{"formula": "intermetallic Hf3Mn2Ag", "sg": "No. 123", "xc": "r2SCAN+rVV10", "formation energy [eV per atom]": -0.1}